First-principles data

Calculations on Ga substituting for Ni (next to 4 Ni, 4 Pd and 4 Pt) in FePtPd3Ni3 (P-4m2) (1 in 12) with DFT-PBEsol yield a lattice constant a of 3.702 Å, a c of 7.552 Å, a mean dopant–neighbour distance over the 12 closest atoms of 2.658 Å and an atomic volume change ΔΩ/Ω0 of 0.700 %.
Calculations on substitutional Rh on the W site in 2H-tungsten diselenide (Rh doping level: 12.5%) with r2SCAN+D3(BJ) yield a lattice constant a of 3.301 Å, a c of 13.04 Å, a mean dopant–neighbour distance over the 6 closest atoms of 2.558 Å and an atomic volume change ΔΩ/Ω0 of 0.505 %.
With DFT-PBEsol, we obtain for InAlPSb (P21/m) a lattice constant a of 3.669 Å, a unit-cell parameter b of 4.956 Å and a c of 9.741 Å.
With DFT-r2SCAN, we obtain for substitutional Ni on the P site in CuPN2 (I-42d, no. 122) (site fraction 1/8) a lattice constant a of 4.461 Å, a c of 7.842 Å, a mean dopant–neighbour distance over the 4 closest atoms of 1.899 Å and an atomic volume change ΔΩ/Ω0 of 1.961 %.